Computed values

Within DD-PBE0 on HSE06 geometries, C on N's site in wurtzite AlN [P63mc] (charge +2, spin 1/2, about Cs symmetry, nucleus: Al with 3 N at 1.85 to 1.88 Å and 1 C at 1.95 Å, 1.95 Å from the atom with the most spin) (remark: this charge is never the stable one; the ground state is unsure; the isotropic part lacks core polarization) is found to have an isotropic ²⁷Al HFCC of -21.0 MHz and a ²⁷Al anisotropic hyperfine constant b (A∥ = a + 2b) of -0.37 MHz.